{"formula": "Zr2HfO6", "sg": "P-3m1, trigonal", "case": "at 5 GPa", "xc": "MACE-MPA-0 (machine-learned potential)", "lowest q = 0 optical phonon frequency ν_opt (minus sign if imaginary) [cm⁻¹]": 90.68}
{"formula": "W2MoSi6", "sg": "C2/m", "case": "-1% biaxial strain in the (010) plane", "xc": "r2SCAN", "lowest q = 0 optical phonon frequency ν_opt (minus sign if imaginary) [cm⁻¹]": 134.2}
{"formula": "BAs", "case": "nanosheet", "xc": "PBEsol", "lowest q = 0 optical phonon frequency ν_opt (minus sign if imaginary) [cm⁻¹]": 195.2}
{"formula": "MgSrO4", "sg": "I422, tetragonal", "xc": "MACE-MPA-0 (machine-learned potential)", "lowest q = 0 optical phonon frequency ν_opt (minus sign if imaginary) [cm⁻¹]": -96.99}
{"formula": "Ti4AlN3", "sg": "P63/mmc", "case": "+1% biaxial strain in the (0001) plane", "xc": "PET-MAD-S 1.6 (machine-learned potential)", "lowest q = 0 optical phonon frequency ν_opt (minus sign if imaginary) [cm⁻¹]": 70.75}
{"formula": "NaBiTe2", "sg": "P3m1, trigonal", "xc": "PET-OMat-S (machine-learned potential)", "lowest q = 0 optical phonon frequency ν_opt (minus sign if imaginary) [cm⁻¹]": 37.30}
{"formula": "Mg2Zn2SeTe3", "sg": "Pmm2", "case": "+3.6% shear strain between [001] and [010]", "xc": "PET-MAD-S 1.6 (machine-learned potential)", "lowest q = 0 optical phonon frequency ν_opt (minus sign if imaginary) [cm⁻¹]": 48.78}
{"formula": "GaZn", "sg": "P4/mmm", "xc": "r2SCAN", "lowest q = 0 optical phonon frequency ν_opt (minus sign if imaginary) [cm⁻¹]": 88.90}
{"formula": "V2CN", "sg": "P4/mmm, tetragonal", "case": "-2.4% biaxial strain in the (110) plane, other dimensions held", "xc": "LDA", "lowest q = 0 optical phonon frequency ν_opt (minus sign if imaginary) [cm⁻¹]": 195.3}
{"formula": "Al4P3As", "sg": "P-4m2, tetragonal", "case": "+2.25% biaxial strain in the (001) plane, other dimensions held", "xc": "PBE", "lowest q = 0 optical phonon frequency ν_opt (minus sign if imaginary) [cm⁻¹]": 99.53, "average high-frequency dielectric constant": 8.647, "direction-averaged n(0)": 2.941}
{"formula": "NaSbOSe", "sg": "R3m", "xc": "PBEsol", "lowest q = 0 optical phonon frequency ν_opt (minus sign if imaginary) [cm⁻¹]": -80.39}
{"formula": "alpha-Li2O", "case": "+3.6% biaxial strain in the (001) plane", "xc": "r2SCAN+D3(BJ)", "remark": "doubtful", "lowest q = 0 optical phonon frequency ν_opt (minus sign if imaginary) [cm⁻¹]": 427.7}
{"formula": "LaRh2InPb", "sg": "I4mm", "xc": "MACE-MPA-0 (machine-learned potential)", "lowest q = 0 optical phonon frequency ν_opt (minus sign if imaginary) [cm⁻¹]": 32.38}
{"formula": "MgHg7O8", "sg": "P3m1, trigonal", "xc": "SevenNet-0 (machine-learned potential)", "lowest q = 0 optical phonon frequency ν_opt (minus sign if imaginary) [cm⁻¹]": 11.01}
{"formula": "GaAl4N5", "sg": "R3m", "xc": "PBEsol", "lowest q = 0 optical phonon frequency ν_opt (minus sign if imaginary) [cm⁻¹]": 109.2, "average high-frequency dielectric constant": 4.859, "direction-averaged n(0)": 2.204, "signed birefringence (nε − nω)": -0.003}
{"formula": "cotunnite (PbCl2)", "sg": "Pnma, orthorhombic", "case": "-0.8% uniaxial strain along [100]", "xc": "PBEsol", "lowest q = 0 optical phonon frequency ν_opt (minus sign if imaginary) [cm⁻¹]": 24.32, "average high-frequency dielectric constant": 5.213, "direction-averaged n(0)": 2.283, "observed": "unstrained PbCl2 (Pnma): electronic permittivity = 4.5 (square of refractive index), refractive index = 2.22 (at 589 nm)"}
{"formula": "MnFe3", "sg": "Pm-3m, cubic", "case": "+1.5% biaxial strain in the (001) plane", "xc": "MACE-MPA-0 (machine-learned potential)", "lowest q = 0 optical phonon frequency ν_opt (minus sign if imaginary) [cm⁻¹]": 131.6}
{"formula": "FeSb3", "sg": "Im-3, cubic", "xc": "r2SCAN", "lowest q = 0 optical phonon frequency ν_opt (minus sign if imaginary) [cm⁻¹]": 73.34}
{"formula": "GaAlO3", "sg": "R3m, rhombohedral", "xc": "PBEsol", "lowest q = 0 optical phonon frequency ν_opt (minus sign if imaginary) [cm⁻¹]": 176.0, "average high-frequency dielectric constant": 3.813, "direction-averaged n(0)": 1.953, "signed birefringence (nε − nω)": -0.096}
{"formula": "CoNiAl2", "sg": "P4/mmm", "xc": "PBEsol", "lowest q = 0 optical phonon frequency ν_opt (minus sign if imaginary) [cm⁻¹]": 186.8}
{"formula": "AlN", "xc": "PET-OMat-S+D3(BJ) (machine-learned potential)", "lowest q = 0 optical phonon frequency ν_opt (minus sign if imaginary) [cm⁻¹]": 229.5}
{"formula": "B1 LiH", "case": "+3% uniaxial strain along [110]", "xc": "MACE-MPA-0 (machine-learned potential)", "lowest q = 0 optical phonon frequency ν_opt (minus sign if imaginary) [cm⁻¹]": 608.4}
{"formula": "Bi2Te3", "sg": "R-3m, rhombohedral", "case": "-0.8% biaxial strain in the (0001) plane", "xc": "PET-OMAD-S+D3(BJ) (machine-learned potential)", "lowest q = 0 optical phonon frequency ν_opt (minus sign if imaginary) [cm⁻¹]": 45.54}
{"formula": "InN", "case": "+1.5% shear strain between [11-20] and [0001]", "xc": "GFN1-xTB (tight binding)", "lowest q = 0 optical phonon frequency ν_opt (minus sign if imaginary) [cm⁻¹]": 67.72}